Compound  Space group  Functional  Result
MgSbS2Br  C2/m, #12  r2SCAN+rVV10 shifted to the HSE06 gap  refractive index extrapolated to infinite wavelength 2.61; clamped-ion dielectric permittivity ε(∞) 6.82; index of refraction at 589 nm 2.83; long-wavelength birefringence 0.312; birefringence Δn at 589 nm 0.430; energy at which direct absorption first reaches 1 per micrometre 2.75 eV
CuVO7Se2  P21/c, #14  r2SCAN+rVV10 shifted to the HSE06 gap  refractive index extrapolated to infinite wavelength 2.01; clamped-ion dielectric permittivity ε(∞) 4.03; index of refraction at 589 nm 2.10; long-wavelength birefringence 0.257; birefringence Δn at 589 nm 0.382; Abbe number 8.1
FeZrCl6  C2/c  r2SCAN+U+rVV10 shifted to the HSE06 gap  refractive index extrapolated to infinite wavelength 1.93; clamped-ion dielectric permittivity ε(∞) 3.74; index of refraction at 589 nm 2.00; long-wavelength birefringence 0.043; birefringence Δn at 589 nm 0.052; Abbe number 20
KBiS2O8  R32, #155  r2SCAN shifted to the HSE06 gap+SOC  refractive index extrapolated to infinite wavelength 1.76; clamped-ion dielectric permittivity ε(∞) 3.11; index of refraction at 589 nm 1.80; long-wavelength birefringence 0.043; birefringence Δn at 589 nm 0.047; Abbe number 29
C18H18BNO  P-1, #2  r2SCAN+rVV10 shifted to the HSE06 gap  refractive index extrapolated to infinite wavelength 1.81; clamped-ion dielectric permittivity ε(∞) 3.27; index of refraction at 589 nm 1.86; long-wavelength birefringence 0.231; birefringence Δn at 589 nm 0.259; Abbe number 22
LaMnF5  C2/c  r2SCAN+U shifted to the HSE06 gap  refractive index extrapolated to infinite wavelength 1.47; clamped-ion dielectric permittivity ε(∞) 2.17; index of refraction at 589 nm 1.48; long-wavelength birefringence 0.021; birefringence Δn at 589 nm 0.022; Abbe number 70
Cr2GaCsO8  C2/m, #12  r2SCAN shifted to the HSE06 gap  refractive index extrapolated to infinite wavelength 1.96; clamped-ion dielectric permittivity ε(∞) 3.82; index of refraction at 589 nm 2.03; long-wavelength birefringence 0.043; birefringence Δn at 589 nm 0.044; Abbe number 17
SnSb3As  Cc, #9  r2SCAN+rVV10 shifted to the HSE06 gap  refractive index extrapolated to infinite wavelength 4.60; clamped-ion dielectric permittivity ε(∞) 21.2; index of refraction at 589 nm 5.38; long-wavelength birefringence 0.573; birefringence Δn at 589 nm 0.965; energy at which direct absorption first reaches 1 per micrometre 0.88 eV
Ge2As2Te5  P-3m1, #164  r2SCAN+rVV10 shifted to the HSE06 gap  refractive index extrapolated to infinite wavelength 7.92; clamped-ion dielectric permittivity ε(∞) 62.8; index of refraction at 589 nm 4.57; long-wavelength birefringence 0.734; birefringence Δn at 589 nm 0.288; energy at which direct absorption first reaches 1 per micrometre 0.62 eV
ordered CsBr0.75Cl0.25  Cmmm, #65  r2SCAN+rVV10 shifted to the HSE06 gap  refractive index extrapolated to infinite wavelength 1.61; clamped-ion dielectric permittivity ε(∞) 2.59; index of refraction at 589 nm 1.63; long-wavelength birefringence 0.000; birefringence Δn at 589 nm 0.001; Abbe number 40
PtCOCl2  P42/m, #84  r2SCAN+rVV10 shifted to the HSE06 gap  refractive index extrapolated to infinite wavelength 2.03; clamped-ion dielectric permittivity ε(∞) 4.10; index of refraction at 589 nm 2.11; long-wavelength birefringence 0.387; birefringence Δn at 589 nm 0.419; Abbe number 16
PaBr4  I41/amd  r2SCAN+rVV10 shifted to the HSE06 gap  refractive index extrapolated to infinite wavelength 2.00; clamped-ion dielectric permittivity ε(∞) 4.01; index of refraction at 589 nm 2.05; long-wavelength birefringence 0.059; birefringence Δn at 589 nm 0.067; Abbe number 27